DFT results

## Cd2BeO3 [Cmc21]
r²SCAN results
shear modulus μ: 42 GPa
elastic modulus: 115 GPa

## CsTi12Mo6N21 (cesium titanium molybdenum nitride) [P-31m]
r²SCAN results
shear modulus μ: 67 GPa
elastic modulus: 174 GPa

## Al3BN4 [Pmn2_1]
r²SCAN results
shear modulus μ: 158 GPa
elastic modulus: 389 GPa

## B2Cu3O6 [P-1]
r²SCAN+U+rVV10 results
shear modulus μ: 43 GPa
elastic modulus: 114 GPa

## ordered Rb1.5Li1.5FeF6 [Ia-3d]
r²SCAN+U results
shear modulus μ: 19 GPa
elastic modulus: 49 GPa

## TiV2AlB4 (titanium vanadium aluminum boride) [P6_3/mmc]
GGA-PBEsol results
shear modulus μ: 180 GPa
elastic modulus: 421 GPa

## ordered Rb0.5K0.5Ti2W5Bi [P4mm]
r²SCAN+rVV10 results
shear modulus μ: 33 GPa
elastic modulus: 80 GPa

## Na2HfMoO6 (sodium hafnium molybdenum oxide) [P-31c]
r²SCAN results
shear modulus μ: 13 GPa
elastic modulus: 36 GPa